DFT results

tetragonal Mg$_{4}$SrBa$_{3}$ (P4/mmm), -1.5% uniaxial strain parallel to [001]; HSE12s; calculated VBM–CBM gap: 0.00 eV
hexagonal tricobalt nitride (P6$_{3}$22), +0.8% (10$\bar{1}$0) biaxial strain; DFT-r2SCAN (remark: doubtful); E$_{strain}$: 1.392 meV atom⁻¹; average of the two in-plane principal stresses (tension taken as positive): 2.869 GPa
orthorhombic Pd$_{5}$Co$_{3}$Ti (Imm2); EAM (force field); Voigt–Reuss–Hill shear modulus: 54.67 GPa; aggregate Young's modulus Y (VRH): 148.9 GPa; Poisson's ratio (Voigt–Reuss–Hill average): 0.362; aggregate compressional wave velocity V$_{P}$: 5.034 km/s; isotropic aggregate V$_{S}$: 2.342 km/s; θ$_{D}$^el: 325.7 K
monoclinic GaNF (C2/m); rVV10; enthalpy of formation: -1.15 eV per atom
monoclinic Cu$_{3}$AuPd (C2/c); DFT (LDA) (remark: doubtful: it includes the strain energy of another functional's geometry); enthalpy of formation: -0.06 eV per atom
triclinic Sn$_{4}$SbAs$_{2}$ (P1); BEEF-vdW (remark: doubtful: it includes the strain energy of another functional's geometry); relative energy vs. I$\bar{4}$2m ordering: 12.20 meV atom⁻¹
KAlSeS (P1); DFT-PBEsol; electron band mass: 0.29 m_e
tetragonal CoAu$_{2}$MgC (P4/mmm); MS2; calculated VBM–CBM gap: 0.00 eV
CaRhO6Br (P312), +2.4% biaxial strain in the (0001) plane; CHGNet 0.3.0 (machine-learned potential); average volume per atom: 13.4 Å³ per atom
trigonal Ga$_{4}$NPAs$_{2}$ (P3m1), at 2 GPa; DFT-PBEsol; average DOS within approximately ±0.2 eV of the Fermi level: 0.082 states/eV per atom
trigonal trimagnesium dinitride (P$\bar{3}$m1); HSE12s; calculated lowest direct band-gap energy E$_{dir}$: 2.985 eV; median optical transition energy E$_{med}$: 7.936 eV [experiment: Mg3N2 (anti-bixbyite, Ia-3): band gap 2.8 eV]
tetragonal Co$_{3}$WSi$_{5}$ (I$\bar{4}$m2), -0.8% (001) biaxial strain; DFT-r2SCAN; average volume per atom: 13.0 Å³ per atom
tetragonal GaNi$_{2}$V (P4/mmm); DFT-PBEsol; calculated VBM–CBM gap: 0.00 eV
AgCdAlTe3 (Cm); GW (G0W0@HSE06); calculated VBM–CBM gap: 1.61 eV
cubic SnFeCaSrO$_{6}$ (F$\bar{4}$3m); DFT-r2SCAN; R(589 nm): 17.54 %; real refractive index (589 nm): 2.164; 589 nm extinction coefficient: 0.697; real refractive index (193 nm): 1.995; 193 nm extinction coefficient: 0.690
monoclinic Zn$_{2}$Ba$_{4}$PNAs$_{2}$ (Pm); SevenNet-l3i5 (machine-learned potential); average volume per atom: 30.0 Å³ per atom
trigonal Mo$_{2}$WSe$_{2}$Te$_{4}$ (P3m1); vdW-DF-cx; enthalpy of formation: -0.30 eV per atom
trigonal SnZnSe (P3m1); DFT-PBEsol; average volume per atom: 21.8 Å³ per atom
V2Mo5 (C2/m); DFT-r2SCAN; incompressibility: 252 GPa
monoclinic In$_{2}$CoSi$_{2}$ (C2/m), fixed CoAl$_{2}$Si$_{2}$ cell; DFT (LDA); average DOS within approximately ±0.2 eV of the Fermi level: 0.337 states/eV per atom
IrPtCo6Si4 (Pm); DFT-PBEsol; average volume per atom: 11.3 Å³ per atom
rhombohedral Zn$_{3}$HgSTe$_{3}$ (R3m), -0.75% (0001) biaxial strain; Stillinger-Weber (force field); E$_{strain}$: 1.033 meV atom⁻¹; average of the two in-plane principal stresses (tension taken as positive): -0.848 GPa
AlBNAs (P3m1), on the lattice of AlBNP; revTPSS; average DOS within approximately ±0.4 eV of the Fermi level: 0.157 states/eV per atom
hexagonal GaPdGd (P$\bar{6}$2m); MACE-MPA-0 (machine-learned potential); Voigt–Reuss–Hill shear modulus: 29.85 GPa; aggregate Young's modulus Y (VRH): 80.08 GPa; elastic stiffness constant C$_{11}$: 120.2 GPa; elastic stiffness constant C$_{12}$: 58.67 GPa; elastic stiffness constant C$_{13}$: 75.38 GPa; elastic stiffness constant C$_{33}$: 98.92 GPa
chalcopyrite copper aluminium disulphide (I$\bar{4}$2d), -0.5% (001) biaxial strain; DFT-HSE06; calculated lowest direct band-gap energy E$_{dir}$: 3.216 eV; directional harmonic mean hole mass ⟨1/m$_{h}$*⟩⁻¹: 0.786 m_e; E$_{strain}$: 0.487 meV atom⁻¹; average of the two in-plane principal stresses (tension taken as positive): -0.703 GPa [experiment: unstrained CuAlS2 (I-42d): hole mass 1.1 m_e (single crystal, heavy holes, topmost valence band V1, from exciton translation mass 1.0-1.3, exciton reflectivity analysis); unstrained CuAlS2 (chalcopyrite, I-42d): band gap 3.5 eV]
Cd4Pd2GaAl (P-6m2), on the lattice of Mg4Pd2GaAl; DFT-HSE06; calculated VBM–CBM gap: 0.00 eV
trigonal LuLi$_{2}$NaP$_{2}$ (P$\bar{3}$m1); DFT-PBEsol; directional harmonic mean hole mass ⟨1/m$_{h}$*⟩⁻¹: 0.288 m_e; Voigt–Reuss–Hill shear modulus: 44.74 GPa; aggregate Young's modulus Y (VRH): 99.14 GPa; elastic stiffness constant C$_{11}$: 140.2 GPa; elastic stiffness constant C$_{12}$: 24.87 GPa
tetragonal Al$_{3}$CuP$_{2}$Se$_{2}$ (P$\bar{4}$m2); MACE-MPA-0 (machine-learned potential); lowest zone-center optical phonon frequency (negative if imaginary): 53.67 cm^-1
CaYZn2Ga4 (Amm2); PET-MAD-S 1.6 (machine-learned potential) (remark: without LO-TO splitting); maximum zone-center phonon frequency (no LO-TO splitting): 226 cm^-1
TaRuCoGa (F-43m); PBEsol+SOC; net magnetic moment μ: 0.24 μB/atom
monoclinic BiSbTe$_{2}$Se$_{2}$ (Cm), at 0.5 GPa; DFT-PBEsol (remark: doubtful: the cell's symmetry or starting geometry may have kept it from a lower structure); distance from selenium to the furthest atom in its first coordination sphere: 2.949 Å; volumetric change: -2.728 %
trigonal Co$_{2}$ZrSb$_{2}$ (P$\bar{3}$m1), at 1.5 GPa; DFT-PBEsol; calculated VBM–CBM gap: 0.00 eV